{"formula": "second transition state for cleavage of the Si-N bond in the silicon nitride cluster model Si(NHSiH3)(NH2)2-NH2 by aqueous OH⁻", "case": "3 further explicit waters, etchant at 1 mol/L, associative path; at this point: H transfer", "xc": "B3LYP-D4/C-PCM", "Si-N bond distance (bond to the leaving group) [angstrom]": 1.922, "absolute value of the imaginary frequency [cm^-1]": 988}
{"formula": "the second transition state in the aqueous cleavage of the Si-N bond of Si(NH2)2F-NHSiH3 (a cluster model of silicon nitride) by OH⁻ with N(CH3)4⁺", "case": "3 further explicit waters, etchant at 1 mol/L, its parts already together, associative path; at this point: H transfer", "xc": "B3LYP-D4/C-PCM", "Si-N bond distance (bond to the leaving group) [angstrom]": 1.972, "absolute value of the imaginary frequency [cm^-1]": 1018}
{"formula": "first transition state in the aqueous cleavage of the Si-N bond of Si(NH2)(OH)2-NH2 (a cluster model of silicon nitride) by water", "case": "3 further explicit waters, in pure water, associative path; at this point: Si-O forms", "xc": "B3LYP-D4/C-PCM", "Si-N bond distance (bond to the leaving group) [angstrom]": 1.955, "absolute value of the imaginary frequency [cm^-1]": 125, "length of the forming Si–O bond [angstrom]": 2.181, "angle θ between the incipient bond and the bond to the leaving group (LG) [degrees]": 174}
{"formula": "the fifth transition state in the aqueous cleavage of the Si-N bond of Si(NH2)3-NH2 (a cluster model of silicon nitride) by HF with H3O⁺", "case": "3 further explicit waters, etchant at 1 mol/L, its parts already together, associative path; at this point: Si-N breaks", "xc": "B3LYP-D4/C-PCM", "Si-N bond distance (bond to the leaving group) [angstrom]": 2.875, "absolute value of the imaginary frequency [cm^-1]": 92}